DFT-PBEsol predicts that a free-standing 2D crystal of GaInS2 (space group R3m, rhombohedral) (1 layer) has a mean electron effective mass of 0.21 electron masses.
DFT-r2SCAN gives Ga6P3Sb2As (space group Pm) a mean electron effective mass of 0.08 electron masses.